Task: estimate the HSE06 result for lead orthovanadate (Pb3V2O8) (C2/c, no. 15).
Answer: calculated Eg 3.99 eV

Q: What does r2SCAN+rVV10 give for YAgSe2 (P-421m, no. 113)?
A: The theoretical density is 6.09 g/cc and the crystal binding energy relative to isolated atoms is 4.66 eV per atom.
Experiment gives YAgSe2 (orthorhombic, AgErSe2 type, P212121) a density of 5.79 g/cm³ (X-ray density).

Task: estimate the r2SCAN result for TiRh5Ir4 (C2/m, no. 12).
Answer: theoretical density 15.78 g/cc, signed distance to the hull of all other phases (positive above) 10 meV atom⁻¹, crystal binding energy relative to isolated atoms 6.35 eV per atom and density of states at the Fermi level 0.81 per eV per atom

Q: What does the Bethe-Salpeter equation (on r2SCAN's bands) give for baddeleyite-type NbON (P21/c)?
A: The lowest singlet exciton binding energy from the Bethe–Salpeter equation is 0.100 eV and the offset above S1 of the lowest singlet exciton that is not optically dark is 0.000 meV.

Task: estimate the r2SCAN result for LiPtIn2 (Fm-3m, no. 225).
Answer: theoretical density 10.24 g/cc, signed distance to the hull of all other phases (positive above) 21 meV atom⁻¹, crystal binding energy relative to isolated atoms 3.61 eV per atom and density of states at the Fermi level 0.23 per eV per atom

Q: What does r2SCAN give for rocksalt strontium telluride?
A: The enthalpy of formation is -2.04 eV per atom.

Q: What does r2SCAN give for TlZnF3 (Pm-3m, no. 221)?
A: The enthalpy of formation is -2.35 eV per atom.

Task: estimate the r2SCAN result for ZrBeB (P-6m2).
Answer: average volume per atom 11.7 Å³ per atom

Task: estimate the r2SCAN+rVV10 result for TlBS2 (R-3m, no. 166).
Answer: theoretical density 5.66 g/cc, signed distance to the hull of all other phases (positive above) -30 meV atom⁻¹ and crystal binding energy relative to isolated atoms 4.26 eV per atom

Q: What does isotropic Eliashberg theory in PBEsol give for Lu2PdPt (Fm-3m, no. 225)?
A: The superconducting transition temperature from isotropic Eliashberg theory is 0.0 K.

Task: estimate the r2SCAN, harmonic result for BeCrO4 (I-4) (element: O).
Answer: lowest Γ-point optical phonon frequency (r2SCAN, negative if imaginary) 111 cm^-1, maximum Γ-point phonon frequency ω_max (r²SCAN, no non-analytic term correction) 997 cm^-1, r2SCAN minimum phonon frequency ω_min over cell-doubling modes (< 0 if imaginary) 10 cm^-1, max. imag. phonon freq. (r2SCAN, listed as negative, 0 if none) 0 cm^-1, maximum phonon energy ħω_max (r²SCAN) 1067 cm^-1 and average phonon frequency ⟨ω⟩ calculated with r2SCAN 490 cm^-1

Q: What does an optimally tuned hybrid (PBE-based) give for GaGeSe (R-3m, no. 166)?
A: The short-range HFX fraction αSR (tuned) is 26.4 % and the spread of the WF selected for tuning is 2.36 Å².